Simulation summary

According to r²SCAN, Ti2Re2Rh2AlSi2(110) (space group I4/mmm, #139) (slab: large) has an adsorption energy of H2O by r2SCAN of -0.93 eV, an adsorption energy of NH3 by r2SCAN of -1.22 eV and an adsorption energy of H2O less that of NH3 by r2SCAN of 0.29 eV.